Computed values

formula	system	functional	remark	⁴⁷Ti principal hyperfine coupling constant (smallest in magnitude) [MHz]	principal value of A(⁴⁷Ti) with the second-largest magnitude [MHz]	largest-magnitude principal value of the ⁴⁷Ti hyperfine tensor [MHz]	core correction A1c to the isotropic ⁴⁷Ti HFCC [MHz]
rutile (TiO2)	point defect V_Ti, charge -1, spin 1/2, about C1 symmetry, nucleus: Ti with 6 O at 1.80 to 2.37 Å, 3.23 Å from the atom with the most spin	HSE06	this charge is never the stable one; the state is in doubt	-0.46	0.60	0.71	-0.08